[PBEsol] Yb-Pt compound YbPt5 (P6/mmm), +2.4% strain applied along the [0001] axis: axial stress under uniaxial loading (tensile positive) = 7.842 GPa
[PET-MAD-S 1.6+D3(BJ) (machine-learned potential)] C10H18Br2N4S2Sn (P-1), -2.4% strain applied along the [010] axis: axial stress under uniaxial loading (tensile positive) = -0.618 GPa